At the RPBE on rescaled rev-vdW-DF2 geometries level, N in place of one Si atom 5.3 Å below the Si-terminated ZrSi2(021) surface (axes c < a < b) (remark: the same calculation in rev-vdW-DF2 missed its lab check on pure metals) shows a substitution energy (N taken from gaseous NH3 minus 3/2 H2, Si returned to solid Si) of 3.29 eV.
According to HSE, Ag on the Zn site in zincite (ZnO) (μi = μi(pure element) for every species) (remark: not checked against measurements) has a formation energy with Fermi level in mid gap of 4.59 eV, a most stable charge with Fermi level in mid gap of -1 e, a formation energy with Fermi level at valence band top (charge +1) of 4.41 eV, a formation energy with Fermi level at valence band top (charge 0) of 4.74 eV and a formation energy with Fermi level at valence band top (charge -1) of 5.86 eV.
According to r²SCAN+rVV10, (dimethylamino)trimethylsilane adsorbed on bare WC(0001), ending in W (0.88 nm² supercell) (remark: not checked against measurements; a lower, reacted state exists) has a molecular adsorption energy (negative if bound) of -1.31 eV.
At the PBEsol ΔSCF on r²SCAN+rVV10 geometries level, a surface Ru atom (bonded to 2 H and 9 Ru, and to Zr of the adsorbate; level with the adsorbate-free surface's top heavy atom; one of 2 alike) beside intact adsorbed Zr(NMe2)4 on Ru(0001) fully covered with fcc-site H (0.99 nm⁻² coverage) (remark: its lab check passed, but had no case like this; partly dissociated, with a bond stretched by over 18%; a bond of the surface opens) shows a core-level Ru 3d5/2 binding energy (from the Fermi level, calibrated to one measured line) of 279.70 eV and a core-level Ru 3d5/2 binding-energy shift (relative to the substrate's own line) of -0.30 eV.
At the r²SCAN level, C on O's site in monoclinic HfO2 [P21/c] (charge -2, on the O site with 4 Hf at 2.14 to 2.25 Å) shows a Bader charge of O (one atom 3.3 Å from the defect's centre) of -1.30 e, a Bader charge of O (one atom 3.5 Å from the defect's centre) of -1.30 e, a Bader charge of O (one atom 3.6 Å from the defect's centre) of -1.30 e, a Bader charge of O (one atom 4.1 Å from the defect's centre) of -1.30 e and a Bader charge of O (one atom 4.3 Å from the defect's centre) of -1.30 e.
At the HSE level, the F-Al pair (F_i–Al_Ga) in InGaZnO4 [P2/m, No. 10] (Ga and Zn ordered in rows, charge 0, spin 1/2, about C1 symmetry, nucleus: Ga with 4 O at 1.83 to 1.87 Å, 1.83 Å from the atom with the most spin) shows a quadrupole coupling eQVzz/h of ⁶⁹Ga of -16.2 MHz, a field-gradient asymmetry η of 0.55, a net spin on the atom (in its Voronoi cell) of -0.009 electrons, a net s spin on the atom (in its PAW sphere) of -0.005 electrons, a net p spin on the atom (in its PAW sphere) of -0.009 electrons and a net d spin on the atom (in its PAW sphere) of 0.002 electrons.
According to optB88-vdW//rev-vdW-DF2, the reaction CCHCHCCHC* → CCHCHC* + CHC* on Rh(111) precovered with 4.0 N per nm² (1.01 nm² cell) (remark: the same calculation in rev-vdW-DF2 missed its lab check on clean surfaces' barriers) has a reverse activation barrier from the separately adsorbed products of 1.11 eV and an energy of the transition state less that on the clean surface, both relative to the gas of 0.86 eV.
At the harmonic transition-state theory on r²SCAN+rVV10//rev-vdW-DF2 level, CHNH* → CNH* + H* on Si-terminated TiSi(210) (b < c < a) (remark: the same calculation in rev-vdW-DF2 missed its lab check on barriers) shows a log10 of the forward rate constant in s⁻¹ (200 °C) of 5.6, a log10 of the forward rate constant in s⁻¹ (300 °C) of 7.1, a log10 of the forward rate constant in s⁻¹ (400 °C) of 8.2 and a log10 of the backward rate constant in s⁻¹ (300 °C, per site at unit coverages) of 10.0.
According to ωB97M-V//r²SCAN+rVV10, the reaction OH* + HCOOH → O2CH* + H2O on model SiOCH: methylated a-SiO2, 2.8 Si-CH3 nm⁻², 1.4 OH nm⁻² (1.45 nm² supercell) (remark: r2SCAN+rVV10 missed its lab check on barriers; one patch of a glass that a learned potential made; the saddle covers only part of the step; the slab may have a lower form) has an activation barrier (from the adsorbed state) of 1.04 eV and a transition-state energy (relative to the separated reactants) of 0.28 eV.
According to RPBE ΔSCF on r²SCAN+rVV10 geometries, a C atom (bonded to 2 H, O and C) of intact adsorbed EtOH on Mo(110)-(2×1)-O (θ = 1/2, 3-fold hollow sites) (0.89 nm⁻² coverage) (remark: not checked against measurements) has a core-level C 1s binding-energy shift (relative to C bonded to 2 H, O and C in gaseous EtOH, after adding the adsorbate-free surface's work function) of -0.59 eV.
According to optB88-vdW//r²SCAN+rVV10, the reaction [C4H7O2]* + HfCl4 → Cl* + [C4H7O2]HfCl3 at a full inhibitor layer of butanoic acid (bound by nPrCOOH + NH2* → C4H7O2* + NH3; 4.3 per nm²), less one molecule per cell, on a-Si3N4 with 4.3 NH2/nm² and 4.3 NH/nm² (1.16 nm² supercell) (remark: not checked against measurements; an unconfirmed saddle; its edge-sharing tetrahedra may be unusually reactive; one patch of a glass that a learned potential made; the slab has a lower form) has a transition-state energy (relative to the separated reactants) of 0.34 eV and an activation barrier (from the adsorbed state) of 1.80 eV.
At the HSE06//r²SCAN+rVV10 level, MgO(100), bare before modification, with each of 5.7 O per nm² replaced by 2 Br (1.41 nm² surface cell) (remark: a rebuilt layer, which a real surface needn't reach) shows a shift of the vacuum level from the unmodified surface (against the potential deep in the slab) of 2.13 eV.
At the binary-encounter-Bethe (BEB) theory on Hartree-Fock orbitals with an ωB97M-V threshold level, gaseous NH2OH (name: hydroxylamine) (remark: not checked against measurements) shows an electron-impact ionization rate coefficient (Maxwellian electrons, kT = 2 eV) of 6.8e-17 m³/s, an electron-impact ionization rate coefficient (Maxwellian electrons, kT = 3 eV) of 6.1e-16 m³/s, an electron-impact ionization rate coefficient (Maxwellian electrons, kT = 5 eV) of 4.4e-15 m³/s and an electron-impact ionization rate coefficient (Maxwellian electrons, kT = 10 eV) of 2.5e-14 m³/s.
According to PBEsol + defect scattering theory, interstitial C in CaSi2 [R-3m, No. 166] (remark: not checked against measurements; a host atom left its site as it relaxed) has a residual resistivity in the dilute limit (averaged over directions) of 84.9 μΩ cm per at.%.
According to LAK on r²SCAN geometries, an O atom (bonded to 1 Ga and 2 Zn; 3.51 Å from the defect) at interstitial H (charge +1; as a hydroxyl; nearest metals Ga at 2.4 Å, Zn at 2.5 Å, Zn at 2.6 Å, Zn at 3.1 Å and Ga at 3.2 Å) in amorphous In-Ga-Zn oxide (In:Ga:Zn = 5:1:3) (remark: such values missed their lab check; a learned potential made the glass; includes a lasting rearrangement of the glass) has a quadrupole coupling C_Q of ¹⁷O of 3.20 MHz.
According to r²SCAN with spin–orbit coupling, Li2AgAl [F-43m, No. 216] (remark: not checked against measurements) has a product ρλ of resistivity and mean free path (constant mean free path) of 8.91 ×10⁻¹⁶ Ω m².
According to harmonic transition-state theory on rev-vdW-DF2, the dissociation of adsorbed CH3CH into adsorbed CH3C and H on Ir(211) (remark: this method missed its lab check on barriers) has a log10 of the forward rate constant in s⁻¹ (200 °C) of 10.5, a log10 of the forward rate constant in s⁻¹ (300 °C) of 11.0, a log10 of the forward rate constant in s⁻¹ (400 °C) of 11.3 and a log10 of the backward rate constant in s⁻¹ (300 °C, per site at unit coverages) of 5.4.
At the ωB97M-V/SMD//B3LYP-D4 level, the aqueous cleavage of the Si-H bond of SiH-H on an edge of a ten-atom cage cut from silicon and capped with H, as on a (100) face (a cluster model of silicon) by HF (3 extra explicit H2O, [etchant] = 1 M, associative pathway) (remark: this method missed its lab check) shows an electronic energy of the reactant complex relative to the separated reactants of -22.3 kJ/mol, an electronic energy of the first transition state relative to the separated reactants (Si-F forms and 2 H transfers) of 23.9 kJ/mol, an electronic energy of the intermediate relative to the separated reactants (adduct) of 21.6 kJ/mol, an electronic energy of the second transition state relative to the separated reactants (Si-H breaks and H transfer) of 39.4 kJ/mol and an electronic energy of the product complex relative to the separated reactants of -55.4 kJ/mol.
At the scalar-relativistic CCSD(T) level, the V–Ir pair (neutral atoms, isolated) (lowest-lying state found, measured from the free-atom dissociation limit) (remark: not checked against measurements; lacks spin-orbit coupling, which matters here) shows an interaction energy (1 Å apart) of 132.5 eV, an interaction energy (1.1 Å apart) of 78.00 eV, an interaction energy (1.2 Å apart) of 44.88 eV, an interaction energy (1.3 Å apart) of 24.14 eV, an interaction energy (1.4 Å apart) of 11.69 eV and an interaction energy (1.5 Å apart) of 4.320 eV.
According to RPBE//r²SCAN+rVV10, the reaction SiH2Cl* → SiH2* + Cl* (decomposition of an adsorbed fragment; the group's Cl moves to a surface Si atom that is three or more bonds from its site, and its Si atom bonds to a surface Si atom that is two bonds from its site) at the two atoms of one dimer (Si-SiH2Cl and Si-Cl) on otherwise clean Si(001)-2×1, with one P atom just under the site (2.36 nm² cell) (remark: r2SCAN+rVV10 missed its lab check on barriers; a state with two lone dangling bonds may have a lower, spin-polarized form) has an activation barrier of 0.65 eV.
At the rev-vdW-DF2 level, N(CH3)2 adsorbed on Ru/Si-terminated CsCl-type RuSi(110) shows a net Bader charge on the adsorbate of -0.61 e, a work function change on adsorption (one adsorbate per 0.97 nm²) of -0.82 eV and a highest harmonic wavenumber of the adsorbate of 3008 cm-1.
According to r²SCAN, a Zn atom (with a share of the trapped electrons; neighbours O at 1.93, 1.95 and 2.08 Å; nearest metal Zn at 2.44 Å; 1.69 Å from the defect) at an O vacancy holding one H (charge -1; as H on metal; the missing O was bonded to 4 Zn; nearest metals Zn at 1.3 Å, Zn at 1.7 Å, Zn at 1.7 Å, Zn at 2.8 Å and In at 3.3 Å) in amorphous In-Zn oxide (In:Zn = 1:3) (remark: a learned potential made the glass; it may ionize in a larger cell; metals trap two of the electrons, and in HSE06 such forms are almost never as stable as charge +1; includes a lasting rearrangement of the glass) has a gain of s electrons in the atom's sphere (relative to the same atom without the defect) of 0.08.
At the GGA-PBEsol level, an isolated Cu atom on 2×1-reconstructed Si(100) with each dimer atom capped by one Cl (remark: the same calculation in r2SCAN+rVV10 missed its lab check on barriers; the adatom is metastable, as it's lower once it enters or rearranges the surface) shows a hopping diffusion barrier in the easiest direction of 0.282 eV.
According to RPBE ΔSCF on r²SCAN+rVV10 geometries, a C atom (in C2H6In; bonded to 3 H and In; one of 2 alike) of reacted InMe3 (split into C2H6In (on Al) and CH3 (on Al)) on clean Al(111) (0.91 nm⁻² coverage) (remark: not checked against measurements; other products may be lower) has a core-level C 1s binding-energy shift (relative to C bonded to 3 H and In in gaseous InMe3, after adding the adsorbate-free surface's work function) of -1.96 eV.
At the r²SCAN on r²SCAN+rVV10 geometries level, a surface Al atom (bonded to 3 O, and to F of the adsorbate; 0.3 Å above the adsorbate-free surface's top heavy atom) beside intact adsorbed WF6 on pristine (0001) facet of α-phase Al2O3 (0.73 nm⁻² coverage) (remark: partly dissociated, with a bond stretched by over 18%; at best metastable, as a reacted form is lower; a bond of the surface opens) shows a Bader charge of Al (ground state) of 2.49 e and a Bader charge of Al (with the core hole, counting its charge) of 2.99 e.
At the HSE06 on r²SCAN+rVV10 geometries level, the (31-40)-oriented 180° domain wall in AlN with the wurtzite structure (at -1% biaxial strain transverse to the polar axis, IDB* domain wall, kink-to-kink distance 3½ cells, step carried by the kinks already present) (remark: not checked against measurements) shows a wall energy of 289.9 mJ/m² and a barrier for the whole wall to move one step of 161.5 mJ/m².
According to r²SCAN+rVV10, B3-type GaN with cation-site occupancies of 25% Zn and 25% Hf (0 GPa, Ga24Zn12Hf12N48 quasirandom supercell, single configuration) (remark: not checked against measurements) has an energy relative to the wurtzite phase of 30.0 meV per formula unit.
At the rev-vdW-DF2 level, rhombohedral B4C (remark: not checked against measurements) shows a harmonic free energy of formation at 200 °C of -0.045 eV/atom, a harmonic free energy of formation at 300 °C of -0.045 eV/atom and a harmonic free energy of formation at 400 °C of -0.045 eV/atom.
At the r²SCAN with HSE06 band edges level, Al on the Nb site in ferroelectric LiNbO3 [R3c, No. 161] (μi = μi(pure element) for every species) (remark: not checked against measurements) shows a formation energy with Fermi level in mid gap of 2.71 eV and a most stable charge with Fermi level in mid gap of -2 e.
At the ωB97M-V//ωB97X-D3(BJ) level, the gas-phase dissociation Hf(iPr)(OMe)3⁺ → Hf(iPr)(OMe)2 + OCH3⁺ (rearranged) (remark: not checked against measurements) shows a dissociation energy at 0 K of 5.27 eV.
According to r²SCAN+rVV10, a shorted capacitor of wurtzite Al0.67Sc0.33N (0001) between Al(111) electrodes (8 cation planes thick, ordered alloy with zigzag chains of the rarer cation, fcc Al strained to fit the film, abrupt single-domain model, with 1/3 O added for each outermost cation at its top interface, polarized away from the top interface, at the interface that the polarization points toward) (remark: not checked against measurements; an electrode reconstructed) has an areal density of contacts from the film's Al to the electrode's Al of 3.6 per nm², a shortest length of contacts from the film's Al to the electrode's Al of 2.80 Å, a mean length of contacts from the film's Al to the electrode's Al of 2.80 Å, an areal density of contacts from the film's Sc to the electrode's Al of 10.9 per nm², a shortest length of contacts from the film's Sc to the electrode's Al of 3.15 Å and a mean length of contacts from the film's Sc to the electrode's Al of 3.15 Å.
According to HSE06 on r²SCAN geometries, an In atom (neighbours O at 2.08, 2.19, 2.20, 2.21 and 2.25 Å; nearest metal Zn at 3.01 Å; 5.06 Å from the defect) at an O vacancy (charge +1; the missing O was bonded to 2 In and 1 Ga; nearest metals In at 1.9 Å, In at 2.0 Å, Ga at 2.8 Å, In at 3.2 Å and In at 4.0 Å) in non-crystalline In–Ga–Zn oxide with [In]:[Ga]:[Zn] = 4:1:1 (remark: a learned potential made the glass; it may ionize in a larger cell; this form is never the stable one in HSE06) has a net s spin on the atom (in its PAW sphere) of 0.003 electrons, a net p spin on the atom (in its PAW sphere) of 0.001 electrons and a net d spin on the atom (in its PAW sphere) of 0.000 electrons.